Calculated properties

PBEsol gives the zirconium titanium arsenide ZrTiAs in I4/mmm a resistivity at 300 K of 21 μΩ cm.

r2SCAN gives the lithium magnesium silicide LiMgSi in F-43m a resistivity at 300 K of 18 μΩ cm.

PBEsol predicts that intermetallic La5ThAl2 in Amm2 has a resistivity at 300 K of 242 μΩ cm.

PBEsol gives the indium thorium telluride InThTe in P4/nmm a resistivity at 300 K of 20 μΩ cm.